Calculated properties

We ran rev-vdW-DF2 on HfN2Ta in C2 and found that its density of states within about 0.4 eV of the Fermi level is 0.306 states/eV per atom.
We ran LDA on Pt2Se3Te in P-3m1 ((0001)-plane biaxial strain: -1%) and found that its density of states within about 0.4 eV of the Fermi level is 0.326 states/eV per atom.